crystal & space group & system & functional & d_NN(Li–S) at q = +1 [Å] \\
\hline
Zn₄SeS₃ & P4̄3m, #215 & Li interstitial (Liᵢ), atomically ordered alloy & DD-RSH-CAM & 2.33 \\